Calculated properties

When an arsenic dopant on an oxygen site (As_O) in monoclinic zirconium(IV) oxide (charge 0, spin 1/2, on the O site with 3 Zr at a mean 2.09 Å, about C1 symmetry, nucleus: Zr with 6 O at 2.03 to 2.27 Å and 1 As at 2.83 Å, 2.83 Å from the atom with the most spin) is calculated with PBEsol on HSE06 geometries (remark: this charge is never the stable one), the quadrupole coupling eQVzz/h of ⁹¹Zr is -34.0 MHz and the net spin on the atom (in its Voronoi cell) is 0.046 electrons.